## hBN with C on B(0,-1) B(1,-1) B(1,1) N(0,-2) N(0,0) N(1,0) at (+2.5, +2.5)% strain
ΔSCF with r²SCAN results
triplet energy E_T: 1.23 eV